Simulation summary

| Formula | Symmetry | System | Method | Remark | Site energy (5.8 Å from the fault's middle towards the cation face, beside 1 C) [eV] | Site energy (12.3 Å from the fault's middle towards the anion face, beside 1 C) [eV] | Site energy (13.0 Å from the fault's middle towards the anion face, beside 1 C) [eV] | Site energy (14.3 Å from the fault's middle towards the anion face, beside 1 C) [eV] |
|---|---|---|---|---|---|---|---|---|
| hexagonal silicon carbide | #186 | interstitial hydrogen at a (0001) single Shockley-type stacking fault, (3,1) in Zhdanov notation,, 4H host, Zhdanov sequence running toward the Si-terminated surface, +1 charge state, energy zero at its ground-state bulk site on the polar SF's lower-energy side | r2SCAN (VASP) | not checked against measurements; a relaxation didn't converge; uncertain by about 0.005 eV from the potential step across the fault | 0.017 | 0.001 | 0.026 | 0.013 |